First-principles data

Q: What does r2SCAN ΔSCF on r2SCAN+rVV10 geometries give for a C atom (in CHNO; bonded to O and N, and to O of the surface) of reacted HNCO (turned into CH2NO2 (with OH from the slab, on Si)) on α-cristobalite SiO2(101) with 4.9 single silanols per nm² (coverage 0.61 per nm²) (remark: not checked against measurements; other products may be lower)?
A: The C 1s BE shift (ref. C bound to O and N in HNCO gas) is -0.31 eV, the initial-state part of the C 1s shift (relative to C bonded to O and N in gaseous HNCO) is 1.33 eV and the final-state (screening) part of the C 1s shift (relative to C bonded to O and N in gaseous HNCO) is -1.64 eV.